Formula	Case	Functional	Remark	Result
an adlayer of C2H5 on Co(0001)	0.85 nm² cell	rev-vdW-DF2	not checked against measurements	adlayer formation energy per adsorbate at 9.4/nm², with gaseous CH4 and H2 as reference states 1.80 eV
polar orthorhombic (Pca21) Hf0.5Zr0.5O2 with Ca on 3.12% of the cation sites and compensating vacancies on 1.56% of the O sites	zero pressure, single Zr16Hf15CaO63 SQS realization, lowest switching path found with all atoms free to move independently, 32 f.u.	DFT (LDA)	not checked against measurements	transition-state energy for polarization switching, relative to the initial polar state 35.8 meV per formula unit